Simulation summary

Q: What does r²SCAN ΔSCF on r²SCAN+rVV10 geometries give for a surface Al atom (bonded to F and 3 N; 1.7 Å below the adsorbate-free surface's top heavy atom) beside reacted SiMe3Cl (split into C3H9Si (on F) and Cl (on Al)) on AlN(0001) with 3/4 ML of F (1 ML = one per top-layer Al atom) (1.00 nm⁻² coverage) (remark: its lab check passed, but had no case like this; the slab has an unscreened polarization field; other products may be lower)?
A: The relaxation contribution to the Al 2p3/2 chemical shift with respect to the substrate peak is 0.42 eV.